DFT results

When (1,3-cyclohexadiene)(methylcyclopentadienyl)iridium adsorbed on a full inhibitor layer of (dimethylamino)trimethylsilane (bound by SiMe3(NMe2) + H* → SiC3H9* + C2H7N; 0.7 per nm²) on SiOCH model surface of methylated a-SiO2 (2.8 Si-CH3/nm², 1.4 OH/nm²) (1.45 nm² of surface per supercell) is calculated with transition-state theory on rev-vdW-DF2//r²SCAN+rVV10 (remark: not checked against measurements; one patch of a glass that a learned potential made; the slab may have a lower form; with estimated vibrations), the log10 of the rate constant for non-dissociative desorption in s⁻¹ at 150 °C is 12.2. We ran transition-state theory on ωB97M-V//r²SCAN+rVV10 on tetrakis(dimethylamido)hafnium adsorbed on a full inhibitor layer of butanethiol (bound by BuSH + NH2* → C4H9S* + NH3; 3.4 per nm²) on Si(100)-(2×1), with one NH2 and one H on each dimer, and every NH2 on the same side of the row (1.18 nm² cell) (remark: not checked against measurements; with estimated vibrations) and found that its log10 of the rate constant for non-dissociative desorption in s⁻¹ at 150 °C is 11.5 and its log10 of the rate constant for non-dissociative desorption in s⁻¹ at 250 °C is 13.0. We ran transition-state theory on optB88-vdW//r²SCAN+rVV10 on H2 adsorbed on a full inhibitor layer of bis(dimethylamino)dimethylsilane (bound by SiMe2(NMe2)2 + H* → SiC4H12N* + C2H7N; 1.9 per nm²) on non-crystalline RuO2 skin on Ru(0001) carrying 3.8 OH groups per nm² (native oxide of ruthenium, modelled) (1.57 nm² of surface per supercell) (remark: r2SCAN+rVV10 missed its lab check on layers' densities and losses; its electronic state is in doubt; one patch of a glass that a learned potential made; the reference surface relaxed to a lower form) and found that its log10 of the rate constant for non-dissociative desorption in s⁻¹ at 350 °C is 13.1 and its log10 of the rate constant for non-dissociative desorption in s⁻¹ at 450 °C is 13.0. When tetrakis(dimethylamido)hafnium adsorbed on a full inhibitor layer of butanethiol (bound by BuSH → C4H9S* + ½ H2; 5.9 per nm²), less one molecule per cell, on bare Cu(100) (1.01 nm² cell) is calculated with transition-state theory on optB88-vdW//r²SCAN+rVV10 (remark: not checked against measurements; the reference layer relaxed to a lower form; with estimated vibrations), the log10 of the rate constant for non-dissociative desorption in s⁻¹ at 150 °C is 9.2, the log10 of the rate constant for non-dissociative desorption in s⁻¹ at 250 °C is 11.1 and the log10 of the rate constant for non-dissociative desorption in s⁻¹ at 350 °C is 12.4.